| Formula | Symmetry | System | Functional | Remark | Result |
|---|---|---|---|---|---|
| Si3H8 on Ni/Si-terminated NiSi(111) | - | - | rev-vdW-DF2 | some starts fell apart, so it may be short-lived | d_max(Si-H) within the adsorbate 1.55 Å; r(Si–Si) within the adsorbate 2.35 Å |
| amorphous In-Ga-O with In:Ga = 1:5 | - | O atom (neighbours Ga at 1.80 Å (which has 4 O), Ga at 1.80 Å (4 O); 2.68 Å from the defect) at an O vacancy holding one H (charge -1; as H on metal; the missing O was bonded to 3 Ga; nearest metals Ga at 1.6 Å, In at 1.8 Å, Ga at 2.1 Å, Ga at 3.1 Å and Ga at 3.4 Å) | HSE06 on r2SCAN geometries | such values missed their lab check; a learned potential made the glass; metals trap two of the electrons, and in HSE06 such forms are almost never as stable as charge +1 | NQCC C_Q for ¹⁷O 5.44 MHz; η (EFG) 0.87 |
| (2×1)-reconstructed Si0.5Ge0.5(100) with each dimer atom capped by one H | - | reaction Si-H* + Ru(tmm)(CO)3 → Si-Ru(CO)3(tmm·H)* (Ru(tmm)(CO)3 = tricarbonyl(trimethylenemethane)ruthenium), simulation cell cross-section 1.22 nm² | HSE06-D3(BJ)//r2SCAN+rVV10 | r2SCAN+rVV10 missed its lab check on barriers; from a constrained structure, not a true saddle; one random arrangement of the alloy | activation barrier from the adsorbed state 1.68 eV; TS energy relative to separated reactants 1.14 eV |
| AlN | P63mc | C on N's site at the I1 stacking fault on (0001), charge -1 | r²SCAN | not checked against measurements | dopant segregation energy at the site closest to the fault plane, taken from the side of the polar fault with the lower dopant energy, negative values meaning segregation is favored 0.015 eV; minimum segregation energy over sites near the planar fault, for the side of the polar fault on which the defect has the lower energy, negative if bound to the fault 0.001 eV |
| tetragonal (P42/nmc) Hf0.5Zr0.5O2 doped with 6.25 at.% Sn (cation basis) | - | zero stress, one Hf15Zr15Sn2O64 special quasirandom structure (SQS) | HSE06 | not checked against measurements; the tetragonal cell is distorted, and is tetragonal only on average | orientationally averaged ε∞ 4.53 |
| elementary step WO(OH)Cl2* + * → WOCl2* + OH* on tetragonal WSi2(112) with Si termination | - | - | harmonic transition-state theory on r2SCAN+rVV10//rev-vdW-DF2 | the same calculation in rev-vdW-DF2 missed its lab check on barriers; the surface itself rearranges | log10(kf/s⁻¹) at 200 °C 13.0; log10(kf/s⁻¹) at 300 °C 13.1; log10(kf/s⁻¹) at 400 °C 13.1; log10 of the reverse rate coefficient in s⁻¹ per surface site at 300 °C, for unit coverages of the reacting species 4.8 |
| Rh | - | oxygen diffusing interstitially, path: the lowest for long-range travel | RPBE | - | migration energy ΔEm 1.35 eV |
| Si | - | Pt_Si-As_Si pair, charge -1, spin 1, about C3v symmetry, nucleus: Si with 4 Si at 2.36 to 2.37 Å, 3.8 Å from the atom with the most spin, mean of 6 alike | HSE06 | the ground state is unsure; sensitive to the k-mesh; rough, as it's sensitive to the k-mesh; the isotropic part lacks core polarization | isotropic ²⁹Si hyperfine parameter A_iso -20.2 MHz; silicon-29 dipolar hyperfine coupling constant (A∥ − A_iso)/2 -1.88 MHz |
| one Pt atom on free-standing monolayer 1H-MoS2 with a 21.8° tilt boundary of pentagons and heptagons, with Mo-Mo bonds | - | - | RPBE on r2SCAN+rVV10 geometries | not checked against measurements; leaving the opening costs more | permeation barrier across the sheet, referenced to the landing site 1.75 eV |
| a-In–Ga–Zn–O with cation ratio In:Ga:Zn = 1:1:2 | - | Zn atom (bonded to 4 O; 3.38 Å from the defect) at an O vacancy holding two H (charge 0; as two H on metals; the missing O was bonded to 1 In, 1 Ga and 2 Zn; nearest metals In at 1.9 Å, Zn at 2.4 Å, Zn at 2.4 Å, Ga at 2.7 Å and Zn at 3.4 Å) | LAK on r2SCAN geometries | such values missed their lab check; a learned potential made the glass; includes a lasting rearrangement of the glass | ⁶⁷Zn quadrupolar coupling constant C_Q 34.1 MHz |
| MoSi2 | I4/mmm, #139 | freestanding 0.59-nm-thick (101)-oriented thin film, 6-atomic-layer slab, both surfaces Si-terminated, unrelaxed spacing of 0.99 Å to the subsurface Mo layer, ordered Cl adlayer (7.4 atoms/nm²) on the top surface, T = 300 K, transport along [1-1-1] | r²SCAN | not checked against measurements; the adsorbed atoms are so close that they probably repel and overlap | Sharvin conductance per unit width 2.71 G₀/nm; Sharvin conductance per unit area 0.355 ×10¹⁵ S/m²; ballistic conductance per area normalized to the bulk value 2.62; conductivity relative to bulk at the same constant relaxation time 1.62; ballistic conductance relative to the clean film along the same crystal direction 0.586 |
| exchange reaction Si(CH3)4(g) + AlCl3(g) → SiCl(CH3)3(g) + Al(CH3)Cl2(g) | - | - | transition-state theory with Eckart tunneling on PBE0-D3(BJ)//ωB97X-D3(BJ) | not checked against measurements | log10 rate constant (cm3 molecule-1 s-1, 100 °C, high-P limit) -28.3; log10 rate constant (cm3 molecule-1 s-1, 200 °C, high-P limit) -25.4; log10 rate constant (cm3 molecule-1 s-1, 300 °C, high-P limit) -23.5; log10 rate constant (cm3 molecule-1 s-1, 400 °C, high-P limit) -22.1 |
| gas-phase reaction BiH2(vinyl) → BiH3 + C2H2 | - | - | transition-state theory on ωB97M-V | not checked against measurements; a lower saddle may have been missed | log10 of the high-pressure-limit unimolecular rate constant k∞ in s⁻¹ at 200 °C -18.4; log10 of the high-pressure-limit unimolecular rate constant k∞ in s⁻¹ at 300 °C -12.7; log10 of the high-pressure-limit unimolecular rate constant k∞ in s⁻¹ at 400 °C -8.7 |
| a-SiO2 slab with 4.1 surface OH per nm² | - | MoO2Cl2 adsorbed on a full inhibitor layer of hexamethyldisilazane (bound by SiMe3(NHSiMe3) + H* → SiC3H9* + SiC3H11N; 2.8 per nm²), simulation cell cross-section 1.45 nm² | HSE06-D3(BJ)//r2SCAN+rVV10 | not checked against measurements; one patch of a glass that a learned potential made; the slab has a lower form | ΔE_ads for the molecularly adsorbed state (negative = stable) -0.55 eV |
| clean (010) facet of α-MoO3 | - | ligand transfer O* + Hacac → O-H* + acac*, which hands acac to a top Mo atom (originally bonded to 6 O), 1.29 nm^2 surface supercell | HSE06-D3(BJ)//r2SCAN+rVV10 | not checked against measurements; the slab may be too thin | E_ads of the reactant prior to reaction (more negative = stronger binding) -0.38 eV; energy of reaction, separated reactants to product 0.34 eV; E_rxn at the lowest-energy site found, separated reactants → product -0.02 eV |
| the gas-phase dissociation Zn(NH2)2 → Zn(NH2) + NH2 | - | - | ωB97M-V//ωB97X-D3(BJ) | not checked against measurements | BDE at 0 K 3.65 eV |
| gas-phase dissociative ionization e⁻ + ZrCl3(OSiMe3) → ZrCl2(OSiMe3)⁺ (rearranged) + Cl + 2 e⁻ | - | - | ωB97M-V//ωB97X-D3(BJ) | not checked against measurements | thermodynamic threshold (T = 0 K) 11.69 eV |
| cleavage of the Si–O bond by HF in water for the Si(OSiH3)F2-OSiH3 cluster model of SiO2 | - | with 4 extra explicit water molecules and 1 M etchant, via an associative route | ωB97M-V/C-PCM//B3LYP-D4 | this method missed its lab check | ΔG of the reactant complex vs. separated reactants (25 °C) 37.0 kJ/mol; ΔG_TS1 relative to the sum of the isolated reactants (Si–F bond making, T = 25 °C) 49.9 kJ/mol; G(first intermediate, adduct) − G(separated reactants) at 25 °C 32.6 kJ/mol; Gibbs free energy of TS2 (Si–O bond formation) relative to the separated reactants at 25 °C 58.4 kJ/mol; Gibbs free energy of the second intermediate (adduct) relative to the separated reactants at 25 °C 55.7 kJ/mol; ΔG(separated reactants → adduct IM3) at 25 °C 36.5 kJ/mol |
| a-InGaZnO4 model prepared by cooling at 270 K/ps | - | Ga atom (neighbours O at 1.86, 1.92, 1.93 and 2.20 Å; H at 1.59 Å; nearest metal Zn at 2.94 Å; 1.59 Å from the defect) at interstitial H (charge -1; as H on metal; nearest metals Ga at 1.6 Å, Zn at 2.3 Å, Zn at 2.5 Å, In at 3.1 Å and Ga at 3.1 Å) | r2SCAN ΔSCF | not checked against measurements; a learned potential made the glass; usually not the lowest form at this charge; without the cell's charged background, about 0.2 eV higher per unit of positive charge | Ga 2p BE shift vs. mean Ga BE of the defect-free film -0.32 eV |
| TlPd5Se | P4/mmm, #123 | r2SCAN lattice parameters and atomic positions | LAK | - | a-axis ρ₀λ figure of merit in the constant-mean-free-path approximation 20.7 ×10⁻¹⁶ Ω m²; ρ₀λ product along c (constant mean free path approximation) 21.5 ×10⁻¹⁶ Ω m²; resistivity × mean free path (constant MFP, based on direction-averaged conductivity) 21.0 ×10⁻¹⁶ Ω m² |
| Ru(0001) with 1 ML of H in fcc sites | - | N atom (in C6H18N3Sn; bonded to 2 C and Sn, and to Ru of the surface) of reacted Sn(NMe2)4 (split into C6H18N3Sn (on Ru) and C2H7N (with H from the slab, with no bond to the surface)), adsorbed at a surface density of 0.99 × 10¹⁴ per cm² | RPBE ΔSCF on r2SCAN+rVV10 geometries | its lab check passed, but had no case like this; other products may be lower | EB(N 1s) (EF = 0, calibrated to one experimental line) 397.59 eV |
| F interstitial in amorphous In-Zn-O (In:Zn = 1:2) | - | site occupied as fluoride at defect charge -1, F shared by two In cations 2.19 and 2.34 Å away, electron chemical potential at the CBM, ½F2 reference state | DD-PBE0 | a learned potential made the glass; not checked against measurements; one site in one model | defect formation energy, q = -1 -3.60 eV |
| LaRuSi | P4/nmm | r2SCAN structure | LAK + Boltzmann transport with a constant relaxation time | the same calculation in r2SCAN missed its lab check on Hall coefficients for a constant mean free path; a component's sign depends on the scattering that is assumed | 295 K ordinary Hall coeff. (low field, B along a, − for electrons, + for holes) -0.965 ×10⁻¹⁰ m³/C; RH (ordinary, B → 0, B ∥ c, T = 295 K, negative if electron-like) 2.29 ×10⁻¹⁰ m³/C; directionally averaged low-field Hall coefficient R0 at T = 295 K 0.121 ×10⁻¹⁰ m³/C |
| gas-phase reaction Y(MeCp)3 + NH3 → Y(MeCp)2(NH2) + MeCpH | - | - | PBE0-D3(BJ) | not checked against measurements | ΔrH(298 K) 80.8 kJ/mol; ΔS(298 K, 1 bar) for the reaction 48 J/(mol K) |